According to transition-state theory on r²SCAN+rVV10, the reaction Ru(tmm)(CO)3 → Ru(tmm)(CO)2* + CO (Ru(tmm)(CO)3 = tricarbonyl(trimethylenemethane)ruthenium) at a full inhibitor layer of bis(dimethylamino)dimethylsilane (bound by SiMe2(NMe2)2 + H* → SiC4H12N* + C2H7N; 0.7 per nm²) on methylated amorphous SiO2 as a model for SiOCH, with 2.8 Si–CH3 nm⁻² and 1.4 OH nm⁻² (1.45 nm² supercell, gas pressure 10 Pa) (remark: not checked against measurements; from a constrained structure, not a true saddle; one patch of a glass that a learned potential made; the constraint may raise the top; the slab may have a lower form; with estimated vibrations) has a log10(r_net / s⁻¹) per site at 150 °C, competing reactions neglected of -26.6, a log10(r_net / s⁻¹) per site at 250 °C, competing reactions neglected of -21.6 and a log10(r_net / s⁻¹) per site at 350 °C, competing reactions neglected of -18.2.
According to PBE0-D3(BJ), the gas-phase reaction WCl3(OH)3 → WCl3(OH)2 + OH (remark: not checked against measurements) has a reaction enthalpy for bond cleavage at 298 K of 287.7 kJ mol⁻¹ and an entropy of reaction at 298 K and 1 bar of 167 J/(mol K).
According to LAK on r²SCAN geometries, an O atom (bonded to 3 In and 1 Zn; 2.45 Å from the defect) at an O vacancy (charge +2; the missing O was bonded to 4 In and 1 Zn; nearest metals Zn at 2.2 Å, In at 2.5 Å, In at 2.6 Å, In at 2.7 Å and In at 2.8 Å) in amorphous oxide of In and Zn in the atomic ratio 5:1 (remark: such values missed their lab check; a learned potential made the glass; the sign means little, as η is near 1) has a NQCC C_Q for ¹⁷O of -1.19 MHz.
According to DFT-PBEsol, anatase TiO2 with 2 B for Ti and 1 O vacancy in 12 formula units (lowest arrangement found, stress-free, space group P1, the ideal anatase cell's axes a ≤ b) (remark: the same calculation in r2SCAN+rVV10 missed its lab check; the cell is polar, so this may be a frozen ferroelectric's response) has a soft phonon frequency for polarization along a of 271 cm^-1, a soft-mode frequency (E ∥ b) of 253 cm^-1, a soft TO mode frequency for E ∥ c of 309 cm^-1, an a-axis soft-mode contribution normalized to the a-axis ionic dielectric constant of 0.08, a soft-mode fraction of the ionic dielectric constant along b of 0.10 and a soft-mode fraction of the ionic dielectric constant along c of 0.08.
According to r²SCAN (VASP), interstitial Na at the (110) antiphase boundary in gallium monoarsenide [F-43m] (boundary laterally shifted from the ideal geometry, q = +1, referenced to the defect's lowest-energy bulk site) (remark: not checked against measurements) has a site energy at 7.0 Å from the fault center with 4 As neighbors of 0.174 eV and a site energy at 9.0 Å from the fault center with 4 As neighbors of 0.173 eV.
At the DFT (r2SCAN) level, an O atom (bonded to 1 Ga and 2 Zn; 3.59 Å from the defect) at interstitial H (charge +1; as a hydroxyl; nearest metals Zn at 2.4 Å, Ga at 2.6 Å, Ga at 2.6 Å, Zn at 2.8 Å and Zn at 2.8 Å) in amorphous oxide of Ga and Zn in the atomic ratio 5:1 (remark: not checked against measurements; a learned potential made the glass; without the cell's charged background, about 0.2 eV higher per unit of positive charge; with the core hole its sign may differ) shows an O 1s binding energy shift without final-state effects, relative to the O average in the defect-free film of -0.16 eV and an initial-state O 1s core-level binding energy shift relative to the same atom in the defect-free structure of 0.35 eV.
At the r²SCAN-D4//ωB97X-D3(BJ) level, the gas-phase dissociation nBuSH → CH3CH2CH2CH2S + H (parent molecule: 1-butanethiol) (remark: not checked against measurements) shows a bond dissociation energy (BDE) at 0 K of 3.54 eV.
According to DD-RSH-CAM, the Zr_Al defect in ordered In0.125Al0.875N [Cm] (ordered alloy, Wyckoff position 4b, coordinated by 4 N at an average distance of 1.90 Å) has a d_min(Zr–N), q = +1 of 2.02 Å, a displacement of Zr from the lattice site in charge state +1 of 0.07 Å, a d_min(Zr–N), q = 0 of 2.05 Å and a displacement of Zr from the lattice site in charge state 0 of 0.22 Å.
According to optB88-vdW on rev-vdW-DF2 geometries, an ordered monolayer of the thiol C18H38S (R-SH → RS* + ½ H2, R = octadecyl) on clean gold (111) surface (grafting density 3.92 molecules/nm², 2 per simulation cell) (remark: not checked against measurements; noisy by about 0.05 eV; without the herringbone reconstruction) has a substrate workfunction (WF) before SAM deposition of 5.51 eV.
According to r²SCAN-D4//ωB97X-D3(BJ), the capture of a free electron by vapor-phase Co(CO)2(NO)(PH3) with dissociation to Co(CO)2(NO)⁻ + PH3 (remark: not checked against measurements) has a thermochemical threshold at 0 K of -0.47 eV.
According to scalar-relativistic CCSD(T), an isolated pair of neutral Mg and Cd atoms (lowest electronic state found, relative to the separate atoms) (remark: not checked against measurements) has a V(r = 0.5 Å) of 1109.8 eV, a V(r = 0.6 Å) of 633.1 eV, a V(r = 0.7 Å) of 387.1 eV, a V(r = 0.8 Å) of 249.3 eV, a V(r = 0.9 Å) of 161.8 eV and a V(r = 1 Å) of 103.7 eV.
According to rev-vdW-DF2, solid Zr(C7H7)(C5H4Me) (C7H7 has SMILES C1=CC=C[CH-]C=C1) (molecular crystal, sp. gr. P21/c, Z(primitive) = 4) (remark: this method missed its lab check on differences between like compounds; melting and decomposition are ignored; this method overstates metal-organics' vapor pressures, on average over tenfold; a very soft mode may overstate the entropy and pressure; this functional's sublimation energies depend on the pseudopotentials) has a log10 of the vapor pressure in Pa at 25 °C of -1.9, a log10 of the vapor pressure in Pa at 75 °C of 0.7, a log10 of the vapor pressure in Pa at 125 °C of 2.5, a log10 of the vapor pressure in Pa at 175 °C of 4.0 and a sublimation point at 1 Torr of 386 K.
At the r²SCAN+rVV10//rev-vdW-DF2 level, the reaction cyclo[CCHCHCHCH]* → CHCHCHCHC* on Si-terminated TiSi(210) (axes b < c < a) (remark: not checked against measurements) shows a surface reaction energy ΔE, each adsorbate in its own cell of 0.31 eV.
According to RPBE on r²SCAN+rVV10 geometries, one Pb atom on defect-free freestanding single-layer 1T-HfS2 (remark: the same calculation in r2SCAN+rVV10 missed its lab check; may not be converged) has an energy at the penetration transition state, referenced to the free atom of 3.30 eV.
According to DFT (LDA), rock-salt Zn0.67Mg0.33O doped with 8.33 at.% Be (cation basis) (unstressed, disorder represented by a single Zn28Mg16Be4O48 quasirandom cell) (remark: the same calculation in HSE06 missed its lab check) has a calculated band-gap energy (counting any defect levels) of 1.93 eV.
At the LAK on r²SCAN geometries level, a Ga atom (bonded to 4 O; 2.57 Å from the defect) at interstitial H (charge +1; as a hydroxyl; nearest metals In at 2.5 Å, Ga at 2.6 Å, In at 2.7 Å, In at 2.7 Å and In at 2.8 Å) in amorphous InGaZnO_x (In/Ga/Zn molar ratio 3/1/1) (remark: such values missed their lab check; a learned potential made the glass) shows a ⁷¹Ga quadrupolar coupling constant C_Q of -12.2 MHz.
According to LAK with a full core hole on r²SCAN geometries, an O atom (neighbours Ga at 1.85 Å (which has 4 O), Zn at 1.99 Å (5 O), In at 2.19 Å (6 O)) in amorphous InGaZnO_x (In/Ga/Zn molar ratio 2/1/2) (quenched structure 3, no defects, broadening of 1 eV, energy axis shifted so the ZnO peak matches experiment) (remark: not checked against measurements; a learned potential made the glass) has a σ_peak (O K-edge absorption, 1st of 3 peaks) of 1.07 Mb, a cross section at the 2nd of 3 maxima in the O K-edge NEXAFS of 0.60 Mb and an O K-edge absorption cross section at the 3rd of 3 peaks of 0.38 Mb.
According to DFT (r2SCAN), the Al_Mo-O_i pair in molybdenum [Im-3m] (pair at 1.77 Å in a cell of 108 lattice sites, no bridging host atoms, 5 Mo in the first shell of O) has a change in relaxation volume upon pair formation of -2.4 Å³, a maximum displacement d_max of the host atoms of 0.24 Å, a Bader charge on Al of 1.59 e, a shortest Al-Mo interatomic distance of 2.60 Å, a displacement of Al from the ideal lattice site of 0.37 Å and a Bader charge on O of -1.44 e.
At the HSE06-D3(BJ)//r²SCAN+rVV10 with a CCSD(T) cluster correction level, the reaction AsH3(g) + Cl* → AsH2* + HCl(g) (exchange with a surface group; the two bonds swap partners) at a surface Si atom on Cl-covered Si(001)-2×1 (2.36 nm² cell) (remark: not checked against measurements) shows an activation energy from the adsorbed state of 1.30 eV, a ΔETS (vs. separated reactants) of 1.13 eV and an Ea,rev (from adsorbed products) of 0.70 eV.
According to rev-vdW-DF2, substitutional Ge at the Ni site 4.0 Å below the Ni/Si-terminated NiSi(111) surface (lattice parameters b < a < c) has a signed vertical distance of Ge above the clean slab's top atoms of -3.91 Å, a Ge displacement from the ideal lattice site of 0.09 Å, a Ge–Si nearest-neighbour distance of 2.46 Å, a Ge–Ni nearest-neighbour distance of 2.60 Å, a Bader charge on Ge of -0.15 e and a maximum host-atom displacement Δr_max of 0.27 Å.
At the r²SCAN+rVV10 level, wurtzite AlN with In on 8.33% of the cation sites ((0001) film at 0% biaxial strain, one quasi-random Al44In4N48 cell, uniform polarization reversal through the layered hexagonal structure) (remark: this method missed its lab check; real films switch at far lower fields) shows an intrinsic switching field from the maximum slope of the energy path, forward of 39.3 MV/cm and an intrinsic Ec from the steepest slope of the path (backward) of 39.1 MV/cm.
According to r²SCAN+rVV10 with HSE06 band edges, the W_Cd defect in hexagonal cadmium(II) selenide (remark: a further charge may be stable) has a q_max (stable charge states) of 2 e and a lower limit of the stable charge states of 0.00 e.
According to transition-state theory on ωB97M-V//r²SCAN+rVV10, the reaction O-H* + HfI4 → O-HfI3* + HI at a full inhibitor layer of bis(dimethylamino)dimethylsilane (bound by SiMe2(NMe2)2 + H* → SiC4H12N* + C2H7N; 1.7 per nm²) on a-HfO2 (6.7 OH/nm²) (1.19 nm² supercell, gas pressure 10 Pa) (remark: not checked against measurements; an unconfirmed saddle; includes a rearrangement of the surface; one patch of a glass that a learned potential made; other bonds change too; with estimated vibrations) has a log10(r_net / s⁻¹) per site at 150 °C, competing reactions neglected of 4.0, a log10(r_net / s⁻¹) per site at 250 °C, competing reactions neglected of 3.9 and a log10(r_net / s⁻¹) per site at 350 °C, competing reactions neglected of 3.9.
At the DFT (r2SCAN) level, the Al_Ga–N_O pair in indium gallium zinc oxide [P2/m] (Ga and Zn ordered in rows, charge +2, C1 but nearly Cs symmetry, local vibrational mode: the 2nd highest of 4 found about its light atoms) (remark: the defect has a further local mode, which wasn't calculated) shows a fractional contribution of the defect's aluminum atom to the kinetic energy of the mode of 0.37, a mode kinetic energy fraction on O at 1.76 Å from the defect Al atom (higher value of 2 such neighbors) of 0.29 and a fraction of the mode's kinetic energy on an O atom 1.76 Å from the defect's Al (smaller fraction of 2 such atoms) of 0.27.
At the optB88-vdW//r²SCAN+rVV10 level, the reaction O-H* + MoO2Cl2 → O-MoO2Cl* + HCl on a-TiO2 (4.1 OH/nm²) (1.46 nm² surface unit cell) (remark: not checked against measurements; one patch of a glass that a learned potential made) shows a reaction energy from the separated reactants to the adsorbed products of -1.04 eV, an overall energy change of reaction from isolated reactants to isolated products of -0.55 eV and an energy of desorption of the volatile product of 0.49 eV.
At the DFT (r2SCAN) level, a Zn atom (neighbours O at 1.98, 1.98 and 2.02 Å; H at 1.61 Å; nearest metal Zn at 2.94 Å; 1.61 Å from the defect) at an O vacancy holding one H (charge -1; as H on metal; the missing O was bonded to 1 In, 1 Ga and 2 Zn; nearest metals Zn at 2.1 Å, In at 2.3 Å, Zn at 2.3 Å, Ga at 2.5 Å and Ga at 3.4 Å) in amorphous InGaZnO_x (In/Ga/Zn molar ratio 1/1/2) (remark: not checked against measurements; a learned potential made the glass; metals trap two of the electrons, and in HSE06 such forms are almost never as stable as charge +1; includes a lasting rearrangement of the glass; without the cell's charged background, about 0.2 eV higher per unit of positive charge; with the core hole its sign may differ) shows a Zn 1s binding energy shift without final-state effects, relative to the Zn average in the defect-free film of 0.92 eV and an initial-state Zn 1s core-level binding energy shift relative to the same atom in the defect-free structure of 0.71 eV.
At the DFT (r2SCAN) level, an O atom (bonded to 1 In, 2 Ga and 1 Zn at 1.84 to 2.36 Å) in amorphous InGaZnO_x (In/Ga/Zn molar ratio 4/2/3) (non-defective cell, melt-quench realization 1) (remark: such values missed their lab check; a learned potential made the glass; the sign means little, as η is near 1) shows a NQCC C_Q for ¹⁷O of 3.47 MHz and a quadrupolar asymmetry of 0.92.
At the r²SCAN+rVV10 level, a freestanding rutile-type GeO2 (P42/mnm) nanosheet with (100) faces and a thickness of 5 cation layers (adsorbate-free) (remark: this method missed its lab check) shows a cation interlayer relaxation Δd_1,2 vs. bulk (counted from the surface inward, top and bottom averaged) of 0.0 % and a cation interlayer relaxation Δd_2,3 vs. bulk (counted from the surface inward, top and bottom averaged) of 0.3 %.
According to B3LYP-D4/C-PCM, the first transition state in the aqueous oxidation of the Al-Sb bond of Al(OH)2(H2O)-SbH2 (a cluster model of AlSb) by H2O2 (3 further explicit waters, etchant at 1 mol/L, multistep oxidation; at this point: Al-O forms) has a distance between the central Al and the leaving Sb of 2.663 Å, a modulus of the imaginary frequency ωi of 61 cm^-1, a r(Al–O, forming) of 2.884 Å and an angle θ between the incipient bond and the bond to the leaving group (LG) of 84 deg.
At the hybrid DFT (HSE06) level, the Ti_C defect in cubic diamond (carbon) (global-minimum configuration found for each charge state) shows a lowest principal value of the force dipole tensor at defect charge q = +1, Fermi level at the top of the valence band (positive when it dilates the crystal) of 14.7 eV, a middle eigenvalue of the elastic dipole tensor, charge state +1, EF at the valence band maximum (positive for lattice expansion) of 37.8 eV and a maximum eigenvalue of the elastic dipole tensor Pij for q = +1 and EF = E_VBM (positive = expansive) of 45.4 eV.
According to harmonic transition-state theory on r²SCAN+rVV10//rev-vdW-DF2, CH3CH(CH3)NC(CH3)(O)NC(CH3)CH3* → CH3CH(CH3)NC(CH3)O* + CH3C(CH3)N* on Co(0001) (remark: the same calculation in rev-vdW-DF2 missed its lab check on barriers) has a log10 k_fwd (s⁻¹) at 200 °C of 11.7, a log10 k_fwd (s⁻¹) at 300 °C of 11.7, a log10 k_fwd (s⁻¹) at 400 °C of 11.7 and a common logarithm of the rate constant of the back reaction in s⁻¹ per site, at 300 °C and unit coverages of -3.9.
According to rev-vdW-DF2, the elementary step CHC(O)O* + O* → CC(O)O* + OH* on Ir(211) has a dTS(C-H), breaking bond of 1.41 Å, a transition-state H–O distance for the bond being formed of 1.22 Å, a TS imaginary mode frequency with a frozen slab (absolute value) of 1465 cm^-1, a transition-state net Bader charge of the adsorbate of -1.44 e and a zero-point energy correction to the forward activation energy of -0.14 eV.